Within r²SCANh, Ba2Sr2Ta2O9 [P-3m1] is found to have an average volume per atom of 15.2 Å³/atom. Within DFT (PBE), YCoO3 [Pnma] is found to have a heat of formation of -2.28 eV per atom. Fe2CrO4F2 [P42/mnm] was studied in r²SCAN+rVV10 (remark: the magnetic order is undecided), where its site magnetic moment (max.) equals 3.58 μB, its magnetization equals 0.00 T, its absolute spin polarisation at the Fermi level equals 0.0 % and its energy advantage of parallel spin alignment over the best alternative arrangement equals -170 meV per magnetic atom. intermetallic Ti₂VIr₃Ga₃ [P6₃/mcm, hexagonal] was studied in DFT (PBE), where its total magnetic moment per atom equals 0.00 μ_B/atom. BiAl₂SbO₆ [Pcc2, orthorhombic] was studied in r²SCAN+rVV10, where its total magnetic moment per atom equals 0.00 μ_B/atom. Within r2SCAN meta-GGA, Nb₄GeAs₃ [C2, monoclinic] is found to have an elastic shear modulus of 91 GPa and a Young modulus of 230 GPa. Within r2SCAN meta-GGA, Ag5H2F12 [P21/c] (remark: the magnetic order is undecided) is found to have a site magnetic moment (max.) of 0.53 μB and a magnetization of 0.05 T. Within G₀W₀@HSE06, NiFeO₂F [P-1, triclinic] (start: HSE06) is found to have a G₀W₀(HSE06) fundamental gap of 3.69 eV, a G0W0/HSE06 lowest spin-allowed direct bandgap of 3.90 eV, a spin splitting of the conduction band edge (HSE06+G0W0) of 1.93 eV and a valence band edge spin splitting (HSE06+G0W0) of 0.16 eV.